Computed values

With r²SCAN, we obtain for the (101) surface of ZrFe3Ge2 [Pmmn] a surface energy of 1.90 J/m2.

With r²SCAN, we obtain for the (001) SrP8 surface [P-1] a surface energy of 0.55 J/m2.

Calculations on the (102) Ag2InGaSe4 surface [I-4] with r²SCAN yield a surface energy of 0.39 J/m2.

Calculations on the (11-20) stillwellite-type PrGeBO5 surface [P31] with r2SCAN+rVV10 yield a surface energy of 1.06 J/m2.

Calculations on the (13-1) Sc5Al3 surface [C2/m] with r²SCAN yield a surface energy of 1.44 J/m2.

With r²SCAN, we obtain for the (321) surface of YAg4Zn2 [I4/mmm] a surface energy of 1.08 J/m2.

With r²SCAN, we obtain for the (150) BaPdGe2 surface [Cmcm] a surface energy of 0.72 J/m2.

With r²SCAN, we obtain for the (121) Gd2AsO5 surface [P4/n] a surface energy of 0.85 J/m2.

Calculations on the (211) Ru3Ge7 surface [Im-3m] with r²SCAN yield a surface energy of 1.21 J/m2.

Calculations on the (01-12) Ti8C4N surface [R-3m] with r²SCAN yield a surface energy of 2.06 J/m2.

With r²SCAN, we obtain for the (301) PdPt8 surface [I4/mmm] a surface energy of 1.66 J/m2.

Calculations on the (0001) surface of Y2Fe3Al [R-3m] with r²SCAN yield a surface energy of 1.54 J/m2.

With r2SCAN+rVV10, we obtain for the (321) B2 CaTl surface a surface energy of 0.84 J/m2.

Calculations on the (130) ScHf3 surface [Cmcm] with r²SCAN yield a surface energy of 1.85 J/m2.

With r²SCAN, we obtain for the (211) ScTaRu2 surface [Fm-3m] a surface energy of 2.79 J/m2.

Calculations on the (131) Ba4P2O surface [Cmce] with r2SCAN+rVV10 yield a surface energy of 0.64 J/m2.